Crystal, Space group, Case, Functional, Mean atomic volume [Å3/atom]
V2H, C222, -1.6% biaxial strain in the (100) plane, DFT (PBE), 9.7
Mo3 Te8 W1, Imm2, -1% biaxial strain in the (010) plane, rev-vdW-DF2, 25.0